HSE predicts that ScIn5S9 (P63cm) (carriers: electrons) has an electron mass in HSE06, in the lightest direction of 0.38 mₑ, an electron mass in HSE06, in the heaviest direction of 2.21 mₑ, an assured density-of-states mass of the electrons in HSE06 of 1.62 mₑ, a complexity factor of the electrons in HSE06 of 5.4, an assured complexity factor of the electrons in HSE06 of 5.4 and a least vertical distance from the electrons' band to the next, near its edge, in HSE06 of 0.00 eV.
HSE gives NaLiCa4Sb2O2 (Pmm2) an electron mass in HSE06, in the lightest direction of 0.20 mₑ, an electron mass in HSE06, in the heaviest direction of 4.29 mₑ, a least vertical distance from the electrons' band to the next, near its edge, in HSE06 of 0.20 eV, an assured complexity factor of the electrons in HSE06 of 2.1, an assured density-of-states mass of the electrons in HSE06 of 0.56 mₑ and a least vertical distance from the electrons' band to the next, near its edge, in HSE06, up to 5 eV of 0.20 eV.
HSE gives TiSe2S (P21/m) (carriers: both) an electron mass in HSE06, in the lightest direction of 0.11 mₑ, an electron mass in HSE06, in the heaviest direction of 14.08 mₑ, an assured density-of-states mass of the electrons in HSE06 of 1.37 mₑ, a complexity factor of the electrons in HSE06 of 11.5, an assured complexity factor of the electrons in HSE06 of 8.8 and a least vertical distance from the electrons' band to the next, near its edge, in HSE06 of 0.17 eV.
HSE gives BePt2S3 (I-4m2) (carriers: both) an electron mass in HSE06, in the lightest direction of 0.37 mₑ, an electron mass in HSE06, in the heaviest direction of 0.50 mₑ, an assured density-of-states mass of the electrons in HSE06 of 0.70 mₑ, a complexity factor of the electrons in HSE06 of 2, an assured complexity factor of the electrons in HSE06 of 2 and a least vertical distance from the electrons' band to the next, near its edge, in HSE06 of 1.47 eV.
HSE predicts that chalcopyrite silver aluminium selenide (carriers: both) has an electron mass in HSE06, in the lightest direction of 0.17 mₑ, an electron mass in HSE06, in the heaviest direction of 0.18 mₑ, a density-of-states mass of the electrons in HSE06 of 0.17 mₑ, an assured density-of-states mass of the electrons in HSE06 of 0.17 mₑ, a complexity factor of the electrons in HSE06 of 1 and an assured complexity factor of the electrons in HSE06 of 1.
HSE gives Ca2GeTeO7 (Imma) (carriers: both) an electron mass in HSE06, in the lightest direction of 0.33 mₑ, an electron mass in HSE06, in the heaviest direction of 0.42 mₑ, an assured density-of-states mass of the electrons in HSE06 of 0.35 mₑ, a complexity factor of the electrons in HSE06 of 1, an assured complexity factor of the electrons in HSE06 of 1 and a least vertical distance from the electrons' band to the next, near its edge, in HSE06 of 2.6 eV.
HSE predicts that LiSr6Al6TaO18 (R-3) (carriers: electrons) has an electron mass in HSE06, in the lightest direction of 0.46 mₑ, an electron mass in HSE06, in the heaviest direction of 0.53 mₑ, a density-of-states mass of the electrons in HSE06 of 0.46 mₑ, an assured density-of-states mass of the electrons in HSE06 of 0.46 mₑ, a complexity factor of the electrons in HSE06 of 0.9 and an assured complexity factor of the electrons in HSE06 of 0.9.
HSE predicts that ordered Hg0.2Zn0.8Te (P21) (carriers: both) has an electron mass in HSE06, in the lightest direction of 0.10 mₑ, an electron mass in HSE06, in the heaviest direction of 0.12 mₑ, an assured density-of-states mass of the electrons in HSE06 of 0.11 mₑ, a complexity factor of the electrons in HSE06 of 0.9, an assured complexity factor of the electrons in HSE06 of 0.9 and a least vertical distance from the electrons' band to the next, near its edge, in HSE06 of 0.24 eV.
HSE predicts that In4O5(NO3)2 (C2/c) (carriers: electrons) has an electron mass in HSE06, in the lightest direction of 0.36 mₑ, an electron mass in HSE06, in the heaviest direction of 1.19 mₑ, a density-of-states mass of the electrons in HSE06 of 0.51 mₑ, an assured density-of-states mass of the electrons in HSE06 of 0.51 mₑ, a complexity factor of the electrons in HSE06 of 1.1 and an assured complexity factor of the electrons in HSE06 of 1.1.
HSE predicts that HfSe2S (P21/m) (carriers: both) has an electron mass in HSE06, in the lightest direction of 0.08 mₑ, an electron mass in HSE06, in the heaviest direction of 5.05 mₑ, an assured density-of-states mass of the electrons in HSE06 of 1.00 mₑ, a complexity factor of the electrons in HSE06 of 9.2, an assured complexity factor of the electrons in HSE06 of 9.2 and a least vertical distance from the electrons' band to the next, near its edge, in HSE06 of 0.10 eV.
HSE gives PtGeTe (P213) (carriers: electrons) an electron mass in HSE06, in the lightest direction of 0.88 mₑ, an electron mass in HSE06, in the heaviest direction of 0.88 mₑ, an assured density-of-states mass of the electrons in HSE06 of 1.37 mₑ, a complexity factor of the electrons in HSE06 of 1.9, an assured complexity factor of the electrons in HSE06 of 1.9 and a least vertical distance from the electrons' band to the next, near its edge, in HSE06 of 0.00 eV.
HSE predicts that MgSb2I2 (R-3m) (carriers: electrons) has an electron mass in HSE06, in the lightest direction of 0.26 mₑ, an electron mass in HSE06, in the heaviest direction of 1.49 mₑ, an assured density-of-states mass of the electrons in HSE06 of 2.06 mₑ, a complexity factor of the electrons in HSE06 of 13.6, an assured complexity factor of the electrons in HSE06 of 13.6 and a least vertical distance from the electrons' band to the next, near its edge, in HSE06 of 0.77 eV.
HSE predicts that InSbS3 (Pnma) (carriers: electrons) has an electron mass in HSE06, in the lightest direction of 0.21 mₑ, an electron mass in HSE06, in the heaviest direction of 1.87 mₑ, an assured density-of-states mass of the electrons in HSE06 of 0.96 mₑ, a complexity factor of the electrons in HSE06 of 2.9, an assured complexity factor of the electrons in HSE06 of 2.9 and a least vertical distance from the electrons' band to the next, near its edge, in HSE06 of 0.25 eV.
HSE gives Mg2CdAs2 (Fdd2) (carriers: both) an electron mass in HSE06, in the lightest direction of 0.09 mₑ, an electron mass in HSE06, in the heaviest direction of 0.11 mₑ, an assured density-of-states mass of the electrons in HSE06 of 0.09 mₑ, a complexity factor of the electrons in HSE06 of 0.9, an assured complexity factor of the electrons in HSE06 of 0.9 and a least vertical distance from the electrons' band to the next, near its edge, in HSE06 of 0.11 eV.
HSE predicts that Hf3OS5 (Cm) (carriers: electrons) has an electron mass in HSE06, in the lightest direction of 0.26 mₑ, an electron mass in HSE06, in the heaviest direction of 6.73 mₑ, an assured density-of-states mass of the electrons in HSE06 of 1.46 mₑ, a complexity factor of the electrons in HSE06 of 3.3, an assured complexity factor of the electrons in HSE06 of 3.2 and a least vertical distance from the electrons' band to the next, near its edge, in HSE06 of 0.46 eV.
HSE gives Bi4Ti3O12 (bismuth titanate) (I-43d) (carriers: electrons) an electron mass in HSE06, in the lightest direction of 4.21 mₑ, an electron mass in HSE06, in the heaviest direction of 4.21 mₑ, an assured density-of-states mass of the electrons in HSE06 of 3.72 mₑ, a complexity factor of the electrons in HSE06 of 1.1, an assured complexity factor of the electrons in HSE06 of 1.1 and a least vertical distance from the electrons' band to the next, near its edge, in HSE06 of 0.03 eV.
HSE gives SnICl (Pnma) (carriers: electrons) an electron mass in HSE06, in the lightest direction of 0.37 mₑ, an electron mass in HSE06, in the heaviest direction of 2.62 mₑ, an assured density-of-states mass of the electrons in HSE06 of 2.46 mₑ, a complexity factor of the electrons in HSE06 of 4.9, an assured complexity factor of the electrons in HSE06 of 4.9 and a least vertical distance from the electrons' band to the next, near its edge, in HSE06 of 0.00 eV.
HSE gives PtGeS (Pca21) (carriers: electrons) an electron mass in HSE06, in the lightest direction of 0.22 mₑ, an electron mass in HSE06, in the heaviest direction of 0.34 mₑ, an assured density-of-states mass of the electrons in HSE06 of 0.45 mₑ, a complexity factor of the electrons in HSE06 of 2.2, an assured complexity factor of the electrons in HSE06 of 2.2 and a least vertical distance from the electrons' band to the next, near its edge, in HSE06 of 0.23 eV.
HSE predicts that ordered CdTe0.5S0.5 (R3m) (carriers: both) has an electron mass in HSE06, in the lightest direction of 0.14 mₑ, an electron mass in HSE06, in the heaviest direction of 0.14 mₑ, an assured density-of-states mass of the electrons in HSE06 of 0.13 mₑ, a complexity factor of the electrons in HSE06 of 0.9, an assured complexity factor of the electrons in HSE06 of 0.9 and a least vertical distance from the electrons' band to the next, near its edge, in HSE06 of 2.23 eV.
HSE gives RbNaNb2Se4 (P63/mmc) (carriers: electrons) an electron mass in HSE06, in the lightest direction of 0.53 mₑ, an electron mass in HSE06, in the heaviest direction of 1.41 mₑ, an assured density-of-states mass of the electrons in HSE06 of 4.04 mₑ, a complexity factor of the electrons in HSE06 of 9.5, an assured complexity factor of the electrons in HSE06 of 9.3 and a least vertical distance from the electrons' band to the next, near its edge, in HSE06 of 0.00 eV.
HSE predicts that TiSnS3 (Pnma) (carriers: electrons) has an electron mass in HSE06, in the lightest direction of 0.37 mₑ, an electron mass in HSE06, in the heaviest direction of 8.35 mₑ, an assured density-of-states mass of the electrons in HSE06 of 2.98 mₑ, a complexity factor of the electrons in HSE06 of 5.3, an assured complexity factor of the electrons in HSE06 of 5.2 and a least vertical distance from the electrons' band to the next, near its edge, in HSE06 of 0.00 eV.
HSE gives GeSe (germanium selenide) (C2/m) (carriers: electrons) an electron mass in HSE06, in the lightest direction of 0.12 mₑ, an electron mass in HSE06, in the heaviest direction of 2.56 mₑ, an assured density-of-states mass of the electrons in HSE06 of 0.42 mₑ, a complexity factor of the electrons in HSE06 of 3.6, an assured complexity factor of the electrons in HSE06 of 3.6 and a least vertical distance from the electrons' band to the next, near its edge, in HSE06 of 0.49 eV.
HSE predicts that ZnV4S8 (F-43m) (carriers: electrons) (remark: without spin-orbit coupling) has an electron mass in HSE06, in the lightest direction of 4.43 mₑ, an electron mass in HSE06, in the heaviest direction of 4.43 mₑ, a density-of-states mass of the electrons in HSE06 of 2.93 mₑ, an assured density-of-states mass of the electrons in HSE06 of 2.93 mₑ, a complexity factor of the electrons in HSE06 of 0.5 and an assured complexity factor of the electrons in HSE06 of 0.5.
HSE gives GeICl (Pnma) (carriers: electrons) an electron mass in HSE06, in the lightest direction of 0.22 mₑ, an electron mass in HSE06, in the heaviest direction of 6.56 mₑ, an assured density-of-states mass of the electrons in HSE06 of 1.73 mₑ, a complexity factor of the electrons in HSE06 of 6.9, an assured complexity factor of the electrons in HSE06 of 6.8 and a least vertical distance from the electrons' band to the next, near its edge, in HSE06 of 0.00 eV.